First-principles data

Crystal & Space group & System & Functional & Remark & Result & lab value \\
\hline
double perovskite Ca$_{2}$AlNbO$_{6}$ & - & - & HSE06+D3 & - & calculated min. direct gap 5.33 eV & - \\
defect chalcopyrite HgGa$_{2}$S$_{4}$ & - & - & r2SCAN+D4 & - & calculated energy band gap 2.10 eV & band gap 2.79 eV (indirect) \\
Pb$_{2}$MnO$_{4}$ & P-42$_{1}$c & - & B3LYP & - & calculated energy band gap 2.90 eV & - \\
AlB2-type LuB$_{2}$ & - & - & r2SCANh & - & lattice parameter a 3.233 Å; lattice parameter c 3.693 Å & a = 3.246, c = 3.704 Å (hexagonal) \\
zinc-blende GaSb & F-43m & on the r2SCAN+rVV10 structure & G0W0@r2SCAN & - & calculated min. direct gap 1.03 eV & band gap 0.73 eV (298 K) \\
Mo3Sb7 & Im-3m & - & AM05 & - & spin moment of molybdenum 0.00 μB & - \\
LiEuPSe$_{4}$ & Ama2 & - & PBEsol & in its own antiferromagnetic order & net magnetization 0.00 μB per atom & - \\
Ag$_{2}$MoI$_{4}$O$_{14}$ & C2/c & - & PBE & - & lattice parameter a 12.722 Å; b lattice parameter 5.898 Å; lattice parameter c 17.789 Å; interaxial angle β 98.25 ° & - \\